Compound & Symmetry & System & Method & Remark & Result \\
\hline
short-circuited Mo(110)/HfO$_{2}$(001)/Mo(110) capacitor with a polar Pca2_1 film & - & 10 cation planes thick, bcc Mo strained to fit the film, abrupt single-domain model, polarization counted from cubic fluorite, at the interface that the polarization points toward & r2SCAN+rVV10 & not checked against measurements & height of the first electrode layer above the film's outermost cations 2.58 angstrom; buckling of the interfacial electrode plane 0.39 angstrom; Q$_{Bader}$/A of the electrode's nearer half -0.23 e/nm²; average Bader charge of the film's outermost O atoms -1.26 e; Δz$_{max}$ of the film's O beyond its outermost cations 0.85 angstrom \\
WF$_{6}$ on a (2×2)-O overlayer at fcc hollows on Pt(111), θ_O = 1/4 ML & - & intact molecule, surface coverage 0.94 nm^-2 & r2SCAN+rVV10 & - & shortest nonbonded W···Pt distance between adsorbate W and surface Pt 4.31 angstrom; largest W-F bond length change, adsorbed minus free molecule 0.006 angstrom \\
ordered Mg$_{0.5}$Zn$_{0.5}$Se & #115 & interstitial titanium, ordered phase of the alloy & r2SCAN+rVV10 with HSE06 band edges & a lower state may be missing; such peaks were too low in GaN & luminescence peak if a centre of charge +1 captures a hole radiatively 1.29 eV \\
amorphous indium gallium oxide with an atomic In:Ga ratio of 1:2 & - & O atom (bonded to 3 Ga; 3.18 Å from the defect) at an O vacancy with two H 3.5 and 4.1 Å away (charge 0; as two H on metals; the missing O was bonded to 1 In and 2 Ga; the metals nearest to the vacant site are Ga at 2.0 Å, In at 2.0 Å, Ga at 2.3 Å, In at 3.0 Å and In at 3.5 Å) & HSE06 on r2SCAN geometries & such values missed their lab check; a learned potential made the glass & C_Q (e²qQ/h) of ¹⁷O 6.53 MHz \\
In-Ga-Zn oxide (amorphous, 1:2:1 metal atomic ratio) & - & O atom (bonded to 1 In, 1 Ga and 1 Zn; 3.26 Å from the defect) at an O vacancy holding one H (charge +1; as H on metal; the missing O was bonded to 1 In, 1 Ga and 1 Zn; nearest metals Ga at 1.8 Å, Zn at 2.3 Å, In at 2.6 Å, Ga at 3.2 Å and Zn at 3.3 Å) & HSE06 on r2SCAN geometries & such values missed their lab check; a learned potential made the glass & C_Q (e²qQ/h) of ¹⁷O 5.16 MHz \\
initially bare amorphous InGaZnO4, then modified (O replaced by 2 F: 7.7 per nm²) & - & recoil ejection of ZnF from the surface, kick along the outward normal to the group ZnF as a whole with ligands that it shared with its neighbours, which has 1 Zn-O, 3 Zn-F and 1 F-Ga bonds to the surface and whose Zn lies 1.01 Å below the highest atom, 1.16 nm² cell at 0 K & RPBE on r2SCAN geometries & not checked against measurements; a learned potential made the glass & frozen-geometry removal energy E$_{rem}$ of neutral ZnF 6.58 eV \\
In-Ga-Zn oxide (amorphous, 1:3:2 metal atomic ratio) & - & Ga atom (bonded to 4 O at 1.80 to 1.93 Å), melt-quench model no. 6, without defects & r2SCAN & such values missed their lab check; a learned potential made the glass & ⁷¹Ga C_Q -20.2 MHz; asymmetry parameter η of the electric field gradient tensor 0.54 \\
fluorite calcium fluoride & - & arsenic substitutional on fluorine & DD-RSH-CAM & a charge may not be stable & zero-phonon line for hole capture in charge state +2 6.71 eV; Franck–Condon relaxation energy on hole trapping by the +2 charge state 1.81 eV; mean phonon energy of the q → q + 1 hole-capture transition with q = +2 49 meV; lower-bound estimate of the Huang–Rhys parameter S for hole trapping in charge state +2 37.0; classical energy barrier for hole capture by multiphonon emission at charge +2 3.33 eV; luminescence peak if a centre of charge +2 captures a hole radiatively 4.90 eV \\
interstitial oxygen in amorphous indium zinc oxide (In:Zn = 5:1) & - & mean over 4 sites with 3 In + 1 Zn around the defect's anion, Fermi level at the conduction band minimum, against ½O2 & HSE06 & a learned potential made the glass; not checked against measurements, and a related check on crystals missed & formation energy in charge state -2 -0.29 eV \\
amorphous In-Ga-Zn oxide (In:Ga:Zn = 2:1:2) & - & O atom (bonded to 2 In, 1 Ga and 1 Zn; to 2 In and 1 Zn without the defect; 2.64 Å from the defect) at an O vacancy with one H 2.9 Å away (charge -1; as H on metal; the missing O was bonded to 2 Ga and 1 Zn; the metals nearest to the vacant site are In at 2.1 Å, In at 2.1 Å, Zn at 2.2 Å, Zn at 3.3 Å and Ga at 3.4 Å) & HSE06 on r2SCAN geometries & such values missed their lab check; a learned potential made the glass; it may ionize in a larger cell; metals trap two of the electrons, and in HSE06 such forms are almost never as stable as charge +1; includes a lasting rearrangement of the glass & C_Q (e²qQ/h) of ¹⁷O -2.34 MHz \\
dried a-SiO$_{2}$ with strained, exposed Si atoms and 1.4 free OH groups per nm² & - & N atom (bonded to 2 C and Sn, and to Si of the surface; one of 2 alike) of intact adsorbed Sn(NMe2)4, θ = 0.69 nm⁻² & r2SCAN on r2SCAN+rVV10 geometries & one small patch, and a learned potential made the glass; the surface is metastable, as it has a lower form & net Bader charge of the nitrogen atom in the ground state -1.41 e; final-state Bader charge of N, including the core-hole charge -1.28 e; increase in the adsorbate's Bader electron population with the core hole (an overestimate of the charge transfer) 0.19; spread of initial-state N 1s binding-energy shifts over like sites (maximum minus minimum) 0.12 eV \\
HfSi2 & Cmcm & cleavage on the (110) plane, C49 structure, axes c < a < b, cut between atomic planes 0.70 Å apart, with Si outermost on both sides & r2SCAN & not checked against measurements; r2SCAN probably overstates the clean faces' magnetism & rigid W$_{sep}$ (both faces together, unrelaxed) 4.18 J/m2; maximum traction under rigid separation 26.3 GPa; separation δ at maximum traction 0.6 angstrom; unrelaxed cleavage energy per broken bond 0.71 eV \\
SiO$_{2}$/Si$_{0.5}$Ge$_{0.5}$(001) stack with the Si$_{0.5}$Ge$_{0.5}$ coherently strained to silicon & - & O atom (bonded to 2 Si at 1.63 to 1.64 Å with an angle of 132°; 2.5 Å from the defect's centre; 2.8 Å into the amorphous SiO2 from the interface) at an O vacancy (charge 0; 2.7 Å into the amorphous SiO2 from the interface) in a stack & HSE06 ΔSCF & atoms' shifts narrowly missed their lab check; one small model of the interface; the alloy is an ordered stand-in & ΔE$_{B}$(O 1s) referenced to the average line position inside the a-SiO$_{2}$ layer without the defect -0.48 eV \\
titanium & #194 & self-supporting film (orientation (0001), thickness 1.39 nm), 6-monolayer film, J ∥ [11$\bar{2}$0], 300 K & PBEsol on rescaled r2SCAN geometries & not checked against measurements; functionals differ widely on its moments & conductance per unit width in the ballistic limit 15.8 G₀/nm; area-normalized ballistic conductance 0.893 ×10¹⁵ S/m²; bulk-normalized ballistic conductance per area 1.37; fraction of bulk conductivity at the same constant scattering time 1.10; percentage of ballistic conductance carried by majority-spin electrons 51 % \\
amorphous gallium zinc oxide with an atomic Ga:Zn ratio of 1:2 & - & O atom (bonded to 1 Ga and 3 Zn; 3.32 Å from the defect) at interstitial H (charge -1; as H on metal; nearest metals Ga at 1.6 Å, Ga at 2.4 Å, Zn at 3.0 Å, Zn at 3.2 Å and Zn at 3.3 Å) & HSE06 on r2SCAN geometries & such values missed their lab check; a learned potential made the glass; usually not the lowest form at this charge; includes a lasting rearrangement of the glass & C_Q (e²qQ/h) of ¹⁷O -3.05 MHz \\
Ag at the (11-23)[1-100] symmetric tilt grain boundary in hcp Ru & - & most stable site, one solute atom per 0.83 nm² & r2SCAN & - & d$_{min}$(Ag-Ru) at the Ag solute 2.73 angstrom; Bader partial charge of the Ag impurity atom -0.07 e; Voronoi polyhedral volume of the Ag solute atom 16.2 Å^3 \\
EtSH adsorbed on bare Ge(111), with adatoms and rest atoms (2×2) & - & intact molecule, surface coverage 0.60 nm^-2 & r2SCAN+rVV10 & a bond of the surface opens & E$_{def}$(surface) 0.76 eV; adsorbate deformation energy 0.05 eV; interaction energy between the deformed adsorbate and the deformed surface -1.42 eV; E$_{c}$^nl contribution to E$_{ads}$ -0.27 eV \\
rhombohedral lanthanum aluminate & #167 & defect pair of a nitrogen substitutional on oxygen and a silicon substitutional on aluminum, C1-symmetric defect with net charge +4 & RPBE at r2SCAN's lattice & - & average distance between the defect Si atom and 3 neighboring O atoms 1.613 angstrom; average distance between the defect N atom and 2 neighboring O atoms 1.471 angstrom \\
F-terminated monoclinic HfO$_{2}$(001) (7.6 bridging F/nm²) & - & Cl atom (bonded to Ti, and to Hf of the surface; one of 2 alike) of intact adsorbed TiCl4, θ = 0.95 nm⁻² & HSE06 ΔSCF on r2SCAN+rVV10 geometries & not checked against measurements; one of several forms of this termination; the surface is metastable, as it has a lower form & ΔBE(Cl 2p3/2) vs. Cl bonded to Ti in TiCl$_{4}$(g) -1.41 eV \\
amorphous SiO_x (x = 1.5) in a supercell of composition Si$_{44}$O$_{66}$ & - & reaction Si-Si + H2 → Si-H + H-Si of one molecule with one Si-Si bond, at one 2.36 Å bond picked for a low transition state and for a low product, with the attacked Si bonded to 2 O and 2 Si, and the leaving Si to 2 O and 2 Si at angles of 100°, 101° and 108° to the bond, at the transition state & r2SCAN+rVV10 & the glass is a bond-switching model; other bonds change too; the highest of 2 saddles & wavenumber of the imaginary mode with the remaining glass immobilised 837 cm⁻¹; distance d between the Si at the site of attack and the leaving Si 2.73 angstrom; distance between the attacked Si and the attacking H of the molecule 1.69 angstrom; distance between the molecule's attacking and transferred hydrogen atoms 1.26 angstrom; Si(leaving)–H(transferred) distance 2.43 angstrom \\
θ-alumina & #12 & argon hopping between interstitial positions, path: the lowest for long-range travel along one line, charge 0 & PBEsol & not checked against measurements & minimum eigenvalue of ΔP$_{ij}$ = P$_{ij}$(saddle) − ⟨P$_{ij}$(ground state)⟩, averaged over orientations, P being the elastic dipole tensor (positive for expansion) -5.4 eV; intermediate principal component of the activation elastic dipole, saddle point minus orientation-averaged ground state (positive if it expands the crystal) -0.4 eV; max. principal value of the migration dipole tensor, transition state minus orientational average of the ground state (> 0 for expansion) 6.6 eV \\
amorphous In-Ga-Zn oxide (In:Ga:Zn = 3:1:1) & - & In atom (with a share of the trapped electrons; neighbours O at 2.06, 2.20, 2.27 and 2.40 Å; nearest metal Zn at 2.57 Å; 1.93 Å from the defect) at an O vacancy (charge 0; the missing O was bonded to 2 In and 2 Zn; nearest metals Zn at 1.5 Å, In at 1.9 Å, In at 2.3 Å, Zn at 2.3 Å and Zn at 3.5 Å) & HSE06 on r2SCAN geometries & such values missed their lab check, which had only other elements; a learned potential made the glass; it may ionize in a larger cell & quadrupole coupling constant C_Q of ¹¹⁵In -401 MHz; asymmetry parameter η of the electric field gradient tensor 0.70 \\
0.25 ML O(fcc)/Ir(111)-(2×2) & - & Cl atom (bonded to W; Cl-W 2.26 Å) of intact adsorbed WOCl4, θ = 0.98 nm⁻² & PBEsol ΔSCF on r2SCAN+rVV10 geometries & not checked against measurements; partly dissociated, with a bond stretched by over 18%; at best metastable, as a reacted form is lower; a bond of the surface opens & BE(Cl 2p3/2) + Φ(adsorbate-free surface) − BE(Cl 2p3/2, Cl bonded to W in WOCl$_{4}$ gas) -2.04 eV \\
excess fluorine atom in a-Ta$_{50}$Si$_{20}$N$_{30}$ & - & not ZPE-corrected, lowest-energy site of one cell, surrounding Ta atoms at 2.15, 2.27, 2.28 and 2.45 Å & r2SCAN & not checked against measurements; a most stable site has a host atom moved to another place, and a lower one may have been missed; a learned potential made the glass & E$_{sol}$ (most stable site, per atom, vs. F$_{2}$ gas) -3.15 eV \\